We ran r2SCAN+rVV10 on HBr adsorbed on the clean Al(111) surface (associative (non-dissociative) adsorption at 0.91 nm⁻²) (remark: at best metastable, as a reacted form is lower in r2SCAN+rVV10) and found that its shortest nonbonded H···Al distance between adsorbate H and surface Al is 2.79 Å and its largest-magnitude change in Br-H bond length on adsorption (signed) is 0.034 Å.